DFT results

HSE06 run on Cd₃Se₂Te₃Zn₂ (space group Imm2, no. 44), -2% biaxial strain in the (010) plane finished: longest Te bond length in the first coordination shell = 2.791 angstrom, relative change in the (010) interplanar spacing = 1.801 %